According to DFT (r2SCAN), YAg6Sn6 in Immm has an Y 4d PDOS at EF (states/eV/Y atom) of 0.58, an Ag 4d PDOS at EF (states/eV/Ag atom) of 0.049, a Sn 5s PDOS at EF (states/eV/Sn atom) of 0.074 and a Sn 5p PDOS at EF (states/eV/Sn atom) of 0.34.